{"compound": "BiSc4SnTe2", "space_group": "P2/m", "method": "r2SCAN+rVV10", "unscreened plasma energy of free electrons [eV]": 3.36, "lowest plasmon [eV]": 15.83, "sunlight absorbed by an opaque piece [%]": 58, "daylight through a 10 nm film [%]": 35, "width of hyperbolic range [eV]": 0.00, "mean interband ε2 from 800 to 2500 nm": 11}
{"compound": "Ge3In3La2", "space_group": "Pmmm", "method": "r2SCAN", "unscreened plasma energy of free electrons [eV]": 6.06, "least unscreened plasma energy over polarisations [eV]": 5.99, "lowest plasmon [eV]": 13.37, "plasmonic quality −ε1/ε2 at 633 nm": 0.81, "sunlight absorbed by an opaque piece [%]": 26, "daylight through a 10 nm film [%]": 21}